At the r2SCAN+rVV10 level, TaBaO₂N [P4/mmm] shows a compression modulus of 209 GPa.
According to r2SCAN+rVV10, Y3ReC3 [Cmcm] has a compression modulus of 132 GPa.